First-principles data

Compound & Symmetry & System & Functional & Result \\
\hline
K2Sb4O11 & No. 167 & - & r²SCAN & D_calc 5.89 g/cm^3; decomposition energy (negative if stable) 31 meV atom⁻¹; cohesive energy per atom 4.17 eV per atom \\
CaY6ThCON6 & No. 123 & - & r2SCAN+rVV10 & D_calc 6.32 g/cm^3; cohesive energy per atom 6.57 eV per atom; D(EF) 0.125 per eV per atom \\
Ti24Ge5N21 & No. 160 & - & r²SCAN & D_calc 5.59 g/cm^3; decomposition energy (negative if stable) 31 meV atom⁻¹; cohesive energy per atom 6.33 eV per atom; D(EF) 0.41 per eV per atom \\
BaSiSeS2 & No. 62 & - & r²SCAN & D_calc 4.01 g/cm^3; cohesive energy per atom 4.46 eV per atom \\
La4CuAu2As8 & No. 8 & - & r²SCAN & D_calc 7.62 g/cm^3; decomposition energy (negative if stable) 38 meV atom⁻¹; cohesive energy per atom 4.27 eV per atom; D(EF) 0.50 per eV per atom \\
Na2Ta6C7 & R-3m & - & r²SCAN & D_calc 10.45 g/cm^3; decomposition energy (negative if stable) 148 meV atom⁻¹; cohesive energy per atom 7.25 eV per atom; D(EF) 0.16 per eV per atom \\
CrTiTaO6 & Pc & - & r2SCAN+U & D_calc 6.56 g/cm^3; decomposition energy (negative if stable) 24 meV atom⁻¹ \\
Ta3AuC2Sb & No. 11 & - & GGA-PBEsol & D_calc 14.16 g/cm^3; decomposition energy (negative if stable) 7 meV atom⁻¹; D(EF) 0.36 per eV per atom \\
La2CuAu3 & No. 44 & - & r²SCAN & D_calc 10.97 g/cm^3; decomposition energy (negative if stable) -1 meV atom⁻¹; cohesive energy per atom 4.42 eV per atom; D(EF) 0.63 per eV per atom \\
YTiNi2 & No. 38 & treated as non-magnetic & r²SCAN & D_calc 6.31 g/cm^3; cohesive energy per atom 4.77 eV per atom; D(EF) 1.021 per eV per atom \\
Ga2Si4O11 & No. 1 & treated as non-magnetic & r2SCAN+U & D_calc 3.10 g/cm^3 \\
Pb3Ta2S4 & No. 166 & - & r2SCAN+rVV10 & D_calc 9.09 g/cm^3; decomposition energy (negative if stable) 25 meV atom⁻¹; cohesive energy per atom 5.10 eV per atom; D(EF) 0.33 per eV per atom \\
Cs2Cu2MgI3Br3 & No. 11 & - & r2SCAN+rVV10 & D_calc 4.70 g/cm^3; decomposition energy (negative if stable) 14 meV atom⁻¹; cohesive energy per atom 3.11 eV per atom \\
Ca2BeSb2 & No. 122 & - & r2SCAN+rVV10 & D_calc 4.28 g/cm^3; decomposition energy (negative if stable) -17 meV atom⁻¹; cohesive energy per atom 3.67 eV per atom \\
TlV8Se14S2 & Pmm2 & - & r²SCAN & D_calc 4.61 g/cm^3; decomposition energy (negative if stable) 31 meV atom⁻¹; cohesive energy per atom 4.08 eV per atom \\
ThIr4Pt8 & No. 139 & - & r²SCAN & D_calc 19.75 g/cm^3; cohesive energy per atom 6.41 eV per atom; D(EF) 0.783 per eV per atom \\